Simulation summary

A Zn atom (neighbours O at 1.91, 1.93, 1.97 and 2.09 Å; nearest metal Ga at 3.06 Å; 4.44 Å from the defect) at an O vacancy holding one H (charge 0; as H on metal; the missing O was bonded to 2 Ga and 1 Zn; nearest metals Ga at 1.9 Å, Zn at 2.5 Å, Ga at 2.9 Å, Ga at 3.0 Å and In at 3.6 Å) in amorphous InGaZnO4 was studied in LAK on r2SCAN geometries (remark: not checked against measurements; a learned potential made the glass; the isotropic part lacks core polarization; this form is never the stable one in HSE06), where its isotropic ⁶⁷Zn hyperfine coupling equals 10.7 MHz, its principal ⁶⁷Zn hyperfine value (smallest in size) equals 10.0 MHz, its principal ⁶⁷Zn hyperfine value (middle in size) equals 10.1 MHz and its principal ⁶⁷Zn hyperfine value (largest in size) equals 11.9 MHz.